According to DFT-HSE06, orthorhombic ordered Hf₁.₇₅Ti₀.₂₅Ir (space group Imma) (middle pair) has an electronic DOS in a window of about ±0.4 eV centered on the Fermi energy of 0.618 states/eV per atom.

According to r2SCAN-L, the (110) surface of La2Ni2Ga (space group Cmmm) (11.3 Å film) (remark: doubtful: it includes the strain energy of another functional's geometry) has an E_surf of 1.2 J m⁻².